Calculated properties

[HSE] LaPdIn2 (Cmcm, No. 63), (001)-oriented surface, 14.9 Å slab: theoretical band gap Eg = 0.00 eV
[GGA-PBEsol] Y2O3, (001) film, about 13 Å thick, with Lu for the outermost Y: valence band maximum below the vacuum level = 4.73 eV
[mBEEF] HfVTa4Si4 (P4/m, No. 83): electronic density of states near the Fermi level (within about 0.4 eV) = 0.489 states/eV per atom, mixing energy relative to VTa2Si2 and HfTa2Si2 in the P4/mbm structure = 24.76 meV/atom
[GGA-PBEsol] BaGa2Ge2 (Cmcm, No. 63): ΔEf = -0.44 eV per atom
[HSE] CuPd6AuSn4 (P-3m1), Ag substituting for Au, 1 in 4: electronic density of states near the Fermi level (within about 0.4 eV) = 0.269 states/eV per atom
[r²SCAN] CuCd2InS4 (I-42m, No. 121), (100)-oriented surface, 8.5 Å slab: valence band maximum below the vacuum level = 5.06 eV
[r²SCAN] Y3Ru3Ga8 (C2/m), Fe substituting for Ru (4-fold site), 1 in 6: a = 13.20 angstrom, lattice parameter b = 9.549 angstrom, c-axis length = 4.170 angstrom, doped-site bond distance d_avg, averaged over the 4 nearest neighbours = 2.601 angstrom, relative change in mean atomic volume = -1.042 %
[r²SCAN] Fe4Ni (R-3m): total magnetic moment per atom = 2.41 μB/atom; vs measured: Fe0.8Ni0.2 (alloy): saturation moment per atom = 2.22 μB
[r²SCAN] Ge5Si3C6 (Cm, No. 8), As dopant on a Si site (AsSi) (site 3 of 3), on 1 of 9 sublattice sites: ΔE_sub = 2.18 eV
[r2SCAN+SOC] AlBiS2 (R-3m), (11-20) surface, 10.5 Å film: theoretical band gap Eg = 0.54 eV
[r²SCAN] ScNiAlN (P4/nmm, No. 129), (100)-oriented surface, 9.9 Å slab: mean distance to the closest neighbouring atom = 2.066 angstrom, slab thickness between the outermost nuclei = 9.006 angstrom, minimum interatomic distance = 1.861 angstrom
[GGA-PBEsol] CsInBr3 (R-3, No. 148), (10-10)-oriented surface, 9.4 Å slab: surface energy σ = 0.15 J/m2